monoclinic hafnia (P2$_1$/c, #14) by DFT (r2SCAN) => shortest distance between hafnium and a neighbouring atom 2.033 Å